Simulation summary

When an isolated pair of neutral K and Ir atoms (lowest electronic state found, head-on collision, by centre-of-mass energy) is calculated with scalar-relativistic PBE0 (remark: not checked against measurements), the distance of closest approach (at 300 eV) is 0.845 Å, the distance of closest approach (at 1000 eV) is 0.617 Å and the distance of closest approach (at 3000 eV) is 0.4362 Å.

We ran a collision-limit estimate on ωB97M-V//PBE0-D3(BJ) on the gas-phase reaction PH2(CF3) → PH2 + CF3 (remark: not checked against measurements) and found that its log10 of an upper bound on the high-pressure rate constant in s⁻¹ (200 °C) is -15.9, its log10 of an upper bound on the high-pressure rate constant in s⁻¹ (300 °C) is -9.9 and its log10 of an upper bound on the high-pressure rate constant in s⁻¹ (400 °C) is -5.8.

When the gas-phase reaction Hf(CH3O)(MeCp)2(CH3) → Hf(cyclo[C(CH2)CHCHCHCH])(MeCp)(CH3) + CH3OH is calculated with transition-state theory on ωB97M-V//PBE0-D3(BJ) with Lindemann falloff (remark: this method missed its lab check on main-group rates; the saddle lies below the separated products), the log10 of the rate constant in s⁻¹ (300 °C, in 100 Pa of N2) is -6.3.

We ran DFT (r2SCAN) on the I2 intrinsic stacking fault on (0001) in a random hcp Ru$_{0.917}$Al$_{0.083}$ alloy (solute atoms not allowed to segregate) (remark: this method missed its lab check) and found that its fault energy is 450 mJ/m².

When the second intermediate in the aqueous cleavage of the Al-O bond of Al(OH)2(H2O)-OSi(OH)3 (a cluster model of a silicate of Al) by HF2⁻ (3 further explicit waters, etchant at 1 mol/L, a path on which the metal first binds the new group; at this point: with the bond whole and a new group other than water on the metal) is calculated with B3LYP-D4/C-PCM, the Al-O distance (bond to the leaving group) is 1.734 Å.

We ran r²SCAN+rVV10 with HSE06 band edges on a Mg$_\text{i}$ center in alpha-As$_{2}$Se$_{3}$ (remark: not converged with the cell's size; a lower state may be missing; a charge may not be stable) and found that its transition level above valence band (+1/0) is 1.38 eV and its transition level below conduction band (+1/0) is 0.62 eV.

When the molecular O$_{2}$ interstitial defect in a-InGaZnO$_{4}$ (site by a void, relaxed structure for q = 0: triplet O$_{2}$, r(O–Zn) = 2.46 Å at one end, no O–metal bond at the other) is calculated with HISS (remark: a learned potential made the glass; not checked against measurements, and a related check on crystals missed; one site in one model), the transition level below conduction band (0/-2) is 1.22 eV, the transition level below conduction band (0/-1) is 1.77 eV and the transition level below conduction band (-1/-2) is 0.68 eV.

We ran harmonic transition-state theory on r²SCAN+rVV10//rev-vdW-DF2 on the reaction Ru(PhEt)(chd)* + O* → Ru(PhEt)* + cyclo[CH(O)CH2CH2CHCHCH]* on Ru(10-15) (PhEt: ethylbenzene, chd: 1,3-cyclohexadiene) (remark: the same calculation in rev-vdW-DF2 missed its lab check on barriers; the barrier may be far too high, as the path may not begin at the reactant's lowest pose; the path may not begin at the reactant's pose; DFT didn't follow the whole path) and found that its log10 of the backward rate constant in s⁻¹ (300 °C, per site at unit coverages) is -13.1.

We ran r²SCAN on HSE06 geometries on a Li$_\text{Ga}$ center in α-GaN (charge -1, spin 1/2, about C3v symmetry, nucleus: N with 3 Ga at 1.94 Å, with the most spin) (remark: in a test radical the isotropic part was over 25% off the all-electron value) and found that its isotropic ¹⁴N hyperfine coupling a is 50.2 MHz and its axial ¹⁴N hyperfine coupling b (A∥ = a + 2b) is 33.5 MHz.

We ran rev-vdW-DF2 on EtCp adsorbed on Al/Ir-terminated IrAl(110) and found that its net Bader charge on the adsorbate is -0.37 e, its work function change on adsorption (one adsorbate per 1.02 nm²) is -0.83 eV and its highest harmonic wavenumber of the adsorbate is 3107 cm-1.

When the etch step *OH + *OH → *O + H2O(g) (H2O forming from OH and a neighbouring OH; once the site has reacted with 2 HBr) on adsorbate-free, TiO$_{2}$-terminated (001) slab of tetragonal SrTiO$_{3}$ (1.21 nm² surface cell) is calculated with RPBE//r²SCAN+rVV10 (remark: not checked against measurements; the initial surface may have a lower form), the activation barrier is 0.80 eV and the reverse barrier (from the adsorbed products) is 0.19 eV.

We ran r²SCAN-D4//PBE0-D3(BJ) on the gas-phase reaction RhI3 + NH3 → RhI2(NH2) + HI (remark: not checked against measurements; a ground state's spin is unsure) and found that its reaction enthalpy at 298 K is 74.8 kJ/mol.

When an O vacancy holding two H (charge +1; as two H on metals; the missing O was bonded to 1 In and 3 Zn; nearest metals In at 1.9 Å, Zn at 2.1 Å, Zn at 2.2 Å, Zn at 2.4 Å and In at 3.3 Å) in amorphous In-Zn oxide (In:Zn = 1:3) is calculated with hybrid DFT (HSE06) (remark: not checked against measurements; a learned potential made the glass; the structure isn't a minimum in HSE06), the energy relative to the mean of the two neighbouring charge states (positive if this form is never stable) is 2.10 eV.

When the gas-phase ion-pair formation e⁻ + SiMe(OMe)3 → Si(OMe)3⁺ + CH3⁻ + e⁻ is calculated with CCSD(T)//ωB97X-D3(BJ) (remark: not checked against measurements), the thermochemical threshold energy at 0 K is 10.13 eV.

We ran r²SCAN with HSE06 band edges on a K$_\text{i}$ center in hexagonal La$_{2}$O$_{3}$ (remark: a lower state may be missing) and found that its zero phonon line (hole capture at charge 0) is 4.96 eV, its relaxation energy (hole capture at charge 0) is 0.73 eV, its mean phonon energy (hole capture at charge 0) is 50 meV, its lower bound on the Huang Rhys factor (hole capture at charge 0) is 14.5, its classical barrier to nonradiative capture (hole capture at charge 0) is 6.15 eV and its emission width at 300 K (hole capture at charge 0) is 0.52 eV.

When tetragonal (P42/nmc) ZrO2 with Sc on 6.25% of the cation sites, compensating vacancies on 1.56% of the O sites and uncompensated vacancies on 3.12% of the O sites (stress-free, one quasi-random Zr30Sc2O61 cell) is calculated with r²SCAN+rVV10, the volume per cation site is 33.26 Å³.